cubic GaNaFr2F6 (space group Fm-3m, cubic), at the lattice parameters of Fr2NaInF6; DFT-HSE06; calculated smallest direct gap: 7.553 eV
In2Ga4NP4As (space group P1), +1% biaxial strain in the (100) plane, other dimensions held; DFT-HSE06 (remark: without LO-TO splitting); highest zone-center phonon frequency: 533 cm⁻¹